We ran r²SCAN on nitrogen substituting for oxygen in amorphous indium gallium zinc oxide (In:Ga:Zn = 2:3:1) (O site with Ga–O = 1.98 Å and In–O = 2.14, 2.20, 2.28 Å before defect formation) (remark: a learned potential made the glass; not checked against measurements, and a related check on crystals missed; a single hole may be bound too weakly; one site in one model) and found that its transition level below conduction band (+1/0) is -0.25 eV and its transition level above valence band (+1/0) is 1.60 eV.